{"compound": "V2MoAl", "space_group": "P42/mmc", "method": "LDA", "volume [Å³ per atom]": 14}
{"compound": "NbMoW2", "space_group": "P4/mmm", "method": "HSE06", "volume [Å³ per atom]": 16}
{"compound": "PtSeSO8", "space_group": "Cm", "method": "rVV10", "remark": "doubtful: it relaxed to a cell whose proportions differ from the given one's by over 8%", "volume [Å³ per atom]": 14}
{"compound": "Sc4S", "space_group": "R-3m", "method": "HSE06", "volume [Å³ per atom]": 23}
{"compound": "MgCd2ZnS4", "space_group": "P-42m", "method": "PET-OMat-S+D3(BJ) (machine-learned potential)", "volume [Å³ per atom]": 23}
{"compound": "Pb4CdSnSe6", "space_group": "P-3m1", "method": "r2SCAN", "volume [Å³ per atom]": 28}
{"compound": "GaAl2P3", "space_group": "I-4m2", "system": "-1% biaxial strain in the (001) plane", "method": "PET-MAD-S 1.6+D3(BJ) (machine-learned potential)", "volume [Å³ per atom]": 20}
{"compound": "Ag2CdGeTe4", "space_group": "I-42m", "method": "r2SCAN", "volume [Å³ per atom]": 32}
{"compound": "MoGaN2", "space_group": "P3m1", "method": "r2SCAN", "volume [Å³ per atom]": 12}
{"compound": "HfInSn", "space_group": "Cmcm", "method": "SevenNet-0 (machine-learned potential)", "volume [Å³ per atom]": 23}
{"compound": "LuH2I", "space_group": "R-3m", "method": "rVV10", "volume [Å³ per atom]": 17}
{"compound": "Nb6SnIr", "space_group": "Pm-3", "method": "rev-vdW-DF2", "volume [Å³ per atom]": 18}
{"compound": "Y2HfTiN2O4", "space_group": "C2", "method": "HSE06", "volume [Å³ per atom]": 12}
{"compound": "Cs2GaCl5", "space_group": "I4mm", "method": "BLYP", "volume [Å³ per atom]": 40}
{"compound": "Zn2SnTe2Se2", "space_group": "P2", "system": "under 2 GPa pressure", "method": "LDA", "volume [Å³ per atom]": 26}
{"compound": "HfIn3N4", "space_group": "Pm-3m", "method": "PBEsol", "volume [Å³ per atom]": 13}
{"compound": "PtIr2", "space_group": "P-3m1", "method": "r2SCAN+rVV10", "volume [Å³ per atom]": 15}
{"compound": "Pd3Al2GaO6", "space_group": "C2/m", "method": "r2SCAN", "volume [Å³ per atom]": 11}
{"compound": "Mg2Cu2AsP", "space_group": "Imma", "method": "r2SCAN", "volume [Å³ per atom]": 16}
{"compound": "RuCuBi2O6", "space_group": "R3", "system": "under 4 GPa pressure", "method": "r2SCAN", "remark": "not the ground state; doubtful", "volume [Å³ per atom]": 12}
{"compound": "ScCuNiSn", "space_group": "F-43m", "method": "PET-OMat-S (machine-learned potential)", "volume [Å³ per atom]": 16}
{"compound": "Mg2LaZnP3", "space_group": "P63/mmc", "method": "PBEsol", "volume [Å³ per atom]": 22}
{"compound": "ordered MgS0.5Te0.5", "space_group": "P3m1", "system": "+2.25% equibiaxial strain in (0001)", "method": "r2SCAN", "volume [Å³ per atom]": 28}
{"compound": "Co2HfSi2", "space_group": "I4/mmm", "method": "LDA", "volume [Å³ per atom]": 13}